Computed values

AgCuSi2Sr [I-4m2, #119], Zn_Ag, 1 in every 5 substituted | r2SCAN+SOC (remark: doubtful: it includes the strain energy of another functional's geometry) | substitution energy -0.3 eV
Ge4SiSn3 [Cm, #8], v_Ge^{0} (site 8 of 8), 48 atoms per supercell, pure elements as reference | PBEsol (remark: doubtful: a label or description may not fit the structure that was computed) | E_f 1.5 eV
Ca3Sb2S4Te2 [R-3m], P substituting for S (next to 3 Ca and 3 Sb), 1 in 16 | r2SCAN+D3(BJ) | theoretical width of the largest electronic gap close to E_F 1.189 eV | theoretical occupied-unoccupied gap 0.000 eV
Bi2In5Te [Fmm2, #42], Bi_Te^{0}, 32-atom supercell | LDA | density of states N(E) averaged over approximately E_F ± 0.4 eV 0.443 states/eV per atom
AgSbSe(010) [Pnma, #62], thickness t = 10.7 Å | HSE06 (remark: doubtful: it includes the strain energy of another functional's geometry) | surface energy σ 0.4 J m⁻²
Cl2OSU [R3m, #160] | HSE06+D3(BJ) | theoretical bandgap 3.1 eV
C4TaZr4(100) [I4/m, #87], thickness t = 10.9 Å | HSE06 | density of states N(E) averaged over approximately E_F ± 0.2 eV 0.367 states/eV per atom
BaCa4Sr4 [I4/mmm, #139], La_Sr, 1 in every 12 substituted | r2SCAN | a-axis length 12.42 Å | lattice parameter c 5.888 Å | average distance from the dopant site to its 12 nearest neighbors 4.100 Å | atomic volume change ΔΩ/Ω_0 -1.454 %
CuHf4Zn3(110) [P4/mmm, #123], thickness t = 6.8 Å | r2SCAN+D3(BJ) | surface energy σ 2.2 J m⁻²
Mg2MoPd9 [P4/mmm, #123], v_Mo^{0}, 48 atoms per supercell, pure elements as reference | r2SCAN | E_f 1.2 eV
M-type gadolinium tantalate, Pb_Ta, 1 in every 4 substituted | HSE06 (remark: doubtful: it includes the strain energy of another functional's geometry) | substitution energy 10.6 eV
BaCu3S3 [R-3], P substituting for S, 1 in 12 | r2SCAN | substitution energy 1.4 eV